{"formula": "MgMoN2", "sg": "P63/mmc", "case": "Ca substituting for Mo, 1 in 8", "xc": "r2SCAN meta-GGA", "lattice constant a [Å]": 2.960, "lattice constant c [Å]": 10.48, "mean distance from the doped site to its 6 nearest neighbours [Å]": 2.250, "change in volume per atom [%]": 3.133}